formula & case & theory & remark & result \\
\hline
α-quartz SiO2(10-10) with 7.6 vicinal silanols per nm² & etch step (*O)3SiF + Cl2(g) → (*O)2SiClF + *OCl (Cl2 breaking the Si-O back bond), 1.31 nm² cell & HSE06-D3(BJ)//r2SCAN+rVV10 & r2SCAN+rVV10 missed its lab check on barriers; a lower path may exist; the reference surface relaxed to a lower form & E$_a$ (from the adsorbed state) 4.17 eV; transition-state energy relative to the separated reactants 3.85 eV; E$_a$,rev 1.35 eV; overall E$_a$ (max. rise from any state to a later state) 4.17 eV \\
Ge(100)-(2×1), with one H on each dimer atom & etch step (*Ge)2(*GeH)Ge• + CF4(g) → (*Ge)2(*GeH)GeF + CF3(g) (the dangling bond taking F from CF4), 1.28 nm² cell & rev-vdW-DF2//r2SCAN+rVV10 & r2SCAN+rVV10 missed its lab check on barriers; semilocal DFT tends to lower or remove radicals' barriers & E$_a$ (from the adsorbed state) 1.30 eV; transition-state energy relative to the separated reactants 1.14 eV; E$_a$,rev (from adsorbed products) 0.54 eV; effective activation energy E$_a$,eff (largest rise from any state to any subsequent state, desorption included) 1.30 eV \\
H-terminated Si(110) (one H per surface Si atom) & etch step (*Si)(*SiH)2Si(CH3) + H2O(g) → (*Si)(*SiH)Si(CH3)(OH) + *SiH2 (H2O breaking the Si-Si chain bond), 1.25 nm² cell & rev-vdW-DF2//r2SCAN+rVV10 & r2SCAN+rVV10 missed its lab check on barriers & E$_a$ (from the adsorbed state) 2.38 eV; transition-state energy relative to the separated reactants 2.21 eV; E$_a$,rev 1.48 eV \\